DFT results

* 3-fold coordinated VO with a neighboring Ti atom in HfO₂ for Δμ(O) = −3 eV: r²SCAN (Freysoldt) depth of the first electron 1.84 eV, correlation energy U 0.376 eV, binding energy 0.436 eV